DFT results

crystal; space group; theory; ΔEf [eV/atom]
Mg₅Al₆O₁₄; P-1; DFT-r2SCAN; -3.16
ZnB2O4; I-4; DFT-HSE06; -2.24